Computed values

HSE06 hybrid DFT gives ordered BBr₀.₅Cl₂.₅ (space group No. 6) a computed minimum direct energy gap of 5.73 eV and a computed fundamental gap including spin–orbit effects of 5.35 eV.
r2SCAN+rVV10 gives C₇H₅FO₂ (space group No. 14) an electron band mass of 3.50 mₑ.
r2SCAN meta-GGA gives Be₁₇Hf₂ (space group No. 194) a L* value of 76, an a* (CIELAB colour) of 2, a b* coordinate in CIELAB colour space of -2 and a C* (CIELAB color) of 3.
r2SCAN meta-GGA gives MnNiP₂Zr₄ (space group No. 6) an electric field gradient Vzz at Mn of 3.51 ×10²¹ V/m², an EFG asymmetry (Mn) of 0.63, a size of the Mn NMR quadrupolar coupling CQ of 28.0 MHz, a highest Mn NQR frequency of 7.87 MHz, an electric field gradient Vzz at Ni of 2.19 ×10²¹ V/m² and an EFG asymmetry (Ni) of 0.48.
r2SCAN+U+rVV10 predicts that F₁₂MnSb₂ (space group No. 2) has an E_f of -2.6 eV atom⁻¹.
r2SCAN+U predicts that LiPm2FeO6 (space group R-3) (remark: 4f levels left out) has a ΔE_hull of 0.0 meV atom⁻¹, a mass per unit volume of 6.90 g/cm³ and a net non-4f magnetic moment of 0.00 μB per formula unit.
r2SCAN meta-GGA predicts that CaPtAuGe2 (space group P4/nmm) has a maximum ρλ over the transport axes of 18.9 ×10⁻¹⁶ Ω m².
HSE06 hybrid DFT predicts that Ga5As3S3 (space group Pmm2) has a computed minimum direct energy gap of 1.71 eV and a computed fundamental gap including spin–orbit effects of 1.70 eV.
r2SCAN meta-GGA predicts that C₃Hf₂Ta₂ (space group No. 12) has a mean ε2 over 800–2500 nm (interband only, no Drude term) of 35.
r2SCAN+rVV10 gives C₅H₇BrO₂Pd (space group No. 2) a splitting of the top two valence bands of 0.07 eV.
r2SCAN meta-GGA predicts that ScZnAl2 (space group P4/mmm) has an interband imaginary permittivity ε″ at 0.5 eV of 22, an interband imaginary permittivity ε″ at 0.75 eV of 22, an interband imaginary permittivity ε″ at 1 eV of 21, an interband imaginary permittivity ε″ at 1.25 eV of 21, an interband imaginary permittivity ε″ at 1.5 eV of 20 and an interband imaginary permittivity ε″ at 2 eV of 28.
r2SCAN+U predicts that CuO₁₆P₄V₃ (space group No. 6) has a compression modulus of 57 GPa.